r2SCAN+rVV10 predicts that the band of the O-H stretch of hydrogen-bonded OH bonded to Si (the lower in wavenumber of 2 such; one mode per cell) at the reacting site before the step Zr-O-H* + HfCl4 → Zr-O-HfCl3* + HCl (earlier: ZrCl4 binds at O-H and loses Cl as HCl, then H2O replaces the grafted group's Cl with OH, releasing HCl (three times)) on Q³ α-cristobalite SiO2(101) surface (4.9 SiOH nm⁻²) (supercell cross-section 1.6 nm²) (remark: not checked against measurements) has an infrared intensity (per cell, field normal to the surface) of 95 km/mol.